Simulation summary

Task: estimate the r²SCAN result for WVIr2 in P4/mmm.
Answer: cell volume per atom 14 Å³/atom

Task: estimate the HSE03+SOC result for TiCuZnAl in F-43m.
Answer: cell volume per atom 14 Å³/atom

Q: What does GGA-PBEsol give for LiCu2N2 in I4/mmm?
A: The cell volume per atom is 9 Å³/atom.

Task: estimate the rev-vdW-DF2 result for AuAlS2 in Pccm.
Answer: cell volume per atom 22 Å³/atom